First-principles data

Crystal & Symmetry & System & Method & Work function φ [eV] \\
\hline
CaIrP & - & (100) film, about 8 Å thick (on the ordered crystal's own axes) & r²SCAN & 3.30 \\
C$_4$V$_3$Zr & No. 166 & (11$\bar{2}$0) facet, 6.0 Å thick film & GGA-PBEsol & 3.96 \\